Simulation summary

Q: What does r²SCAN give for VTa [P-3m1]?
A: The E_form is 0.4 eV atom⁻¹.

Q: What does PBE+D3(BJ) give for AlB₇P₈ [#44]?
A: The E_form is 0.2 eV atom⁻¹.

Task: estimate the SCAN result for Na₂NCl [#187] (remark: doubtful: it includes the strain energy of another functional's geometry).
Answer: E_form -1.0 eV atom⁻¹

Q: What does PBEsol give for Ca₂Hg₃Ge [#166]?
A: The E_form is -0.4 eV atom⁻¹.

Q: What does PBEsol give for strontium lanthanum aluminate [#107]?
A: The E_form is -3.3 eV atom⁻¹.

Q: What does rev-vdW-DF2 give for Ga2SeTe2 [R-3m]?
A: The E_form is -0.2 eV atom⁻¹.

Q: What does PBEsol give for Ca₂TiSnO₆ [#123]?
A: The E_form is -2.7 eV atom⁻¹.

Q: What does LDA give for AgGaSSe [#160]?
A: The E_form is 0.0 eV atom⁻¹.

Q: What does PBE give for strontium stannate [#156]?
A: The E_form is -1.9 eV atom⁻¹.

Task: estimate the PBEsol result for RhCuAl₂ [#123].
Answer: E_form -0.7 eV atom⁻¹

Task: estimate the MACE-MPA-0 (machine-learned potential) result for Ta₃W₃C₄ [#156].
Answer: E_form -0.3 eV atom⁻¹

Q: What does LDA give for ordered Ca₀.₅Sr₀.₅O₂ [#12] (remark: doubtful: it includes the strain energy of another functional's geometry)?
A: The E_form is -2.3 eV atom⁻¹.

Task: estimate the PBEsol result for GaAlP2 [Ima2].
Answer: E_form -0.5 eV atom⁻¹

Task: estimate the PBEsol+D3 result for InAlPAs [R3m].
Answer: E_form -0.3 eV atom⁻¹

Q: What does SevenNet-0 (machine-learned potential) give for MnFe₃ [#187]?
A: The E_form is -0.1 eV atom⁻¹.

Q: What does PBEsol give for ordered VSn₀.₅Ge₀.₅H [#25]?
A: The E_form is -0.1 eV atom⁻¹.